low-cristobalite SiO<sub>2</sub>(101) (single-silanol coverage: 4.9 nm⁻²), band of the bend of OH bonded to Si (2 modes per cell) at the reacting site after the step O-H* + Si(nPr)Cl3 → O-Si(nPr)Cl2* + HCl, cell area 1.6 nm² | r2SCAN+rVV10 (remark: such values missed their lab check in r2SCAN+rVV10; the product may have lower forms; less sure, as it couples to atoms that were held) | intensity-weighted mean harmonic frequency: 859 1/cm | ν̃_harm with H replaced by ²H: 634 1/cm
H-terminated Si(110) (apart from the reaction site), band of the Si-H stretch of SiH bonded to three Si (2 modes per cell) at the reacting site before the step SiH3Cl(g) → SiH3* + Cl* (at two bonded surface atoms (bare Si and bare Si)), cell area 1.3 nm² | rev-vdW-DF2 | intensity-weighted mean harmonic frequency: 2069 1/cm
beta-Si<sub>3</sub>N<sub>4</sub>, (Ti<sub>Si</sub>–C<sub>Si</sub>) defect complex, charge -2, C1 symmetry, local vibrational mode: the highest of 2 found about its light atoms, mainly a stretch of N-C | RPBE at r2SCAN's lattice (remark: the ground state's spin is unsure; the defect has a further local mode, which wasn't calculated; further local modes may be missing) | harmonic vibrational frequency: 1197 1/cm